{"compound": "ordered Mg0.5Cd0.5S(11-20) surface", "space_group": "P3m1, trigonal", "system": "t_film = 8.2 Å", "method": "LAK", "ionization potential [eV]": 6.74}
{"compound": "CaH2O2", "system": "F_O center in a sheet, dopant: F, 12.5%", "method": "WC", "ionization potential [eV]": 4.98}
{"compound": "Sn3PbSe4", "system": "two-dimensional crystal", "method": "GGA-PBE", "remark": "doubtful", "ionization potential [eV]": 4.26}
{"compound": "TiSiC2", "space_group": "P3m1", "system": "(11-20) surface, 6.5 Å film", "method": "GGA-PBE", "ionization potential [eV]": 4.23}
{"compound": "Ag2GeS3(1 0 0) surface", "space_group": "Cmc21, orthorhombic", "system": "t_film = 17.5 Å", "method": "GGA-PBEsol", "ionization potential [eV]": 5.58}
{"compound": "zinc blende AlN(1 1 0) surface", "system": "t_film = 6.2 Å", "measured": "AlN (P63mc): ionisation energy = 9.5 eV (air-exposed epitaxial film, unchanged after sputter and anneal, synchrotron ARUPS)", "method": "GGA-PBE", "ionization potential [eV]": 5.70}
{"compound": "wurtzite MgTe(10-10) surface", "space_group": "P63mc, hexagonal", "system": "t_film = 16.0 Å", "method": "DFT-LDA", "ionization potential [eV]": 6.15}
{"compound": "Sc4AlInN6(0 1 0) surface", "space_group": "Cmmm, orthorhombic", "system": "t_film = 20.2 Å", "method": "GGA-PBE", "ionization potential [eV]": 3.82}